{"formula": "C substituting for Si at the coincidence interface of Si-terminated CoSi2(111) with N-terminated WC-type TaN(0001)", "case": "one solute atom per 0.86 nm², matched at 7:12 surface cells, rotated by 10.9°, TaN strained by -2.2% and -2.2%", "xc": "r²SCAN", "remark": "not checked against measurements; an idealized interface, with no sites tried inside the TaN; a lower structure may exist; the clean interface may be only metastable; the conductor would break within itself first; the fracture surfaces are metastable", "free-surface segregation energy from a substitutional site in bulk CoSi2 (negative if bound) (solute on the CoSi2 fracture surface) [eV]": -0.91}